DFT results

compound & method & remark & reaction energy for separately adsorbed reactants and products [eV] \\
\hline
reaction MoO2I2* + B* → MoO2I* + BI* on the Mo(110) surface & rev-vdW-DF2 & this method puts whole depositions too far uphill; a bond is so stretched that an adsorbate may be little more than its pieces & 0.62 \\
reaction CH3C(O)O* + O* → CH2C(O)O* + OH* on the Ru(10-11) surface & RPBE//rev-vdW-DF2 & not checked against measurements & 1.07 \\